Computed values

We ran PBE0@PBE on ordered Ga0.375Al0.625As (space group P3m1) ((11-20) plane strained biaxially by -1.2%) and found that its calculated bandgap energy is 2.24 eV.
When a sheet of MoO3 (+1.2% biaxial strain in its plane) is calculated with GGA-PBE, the ionisation energy is 8.56 eV.
We ran GGA-PBEsol on AgAlAs2P2 (space group C2) (remark: doubtful) and found that its average high-frequency dielectric constant is 15.21 and its mean long-wavelength refractive index is 3.900.
When NbCrO4 (space group Imm2) is calculated with GGA-PBE, the conduction-band effective mass is 1.62 m_e.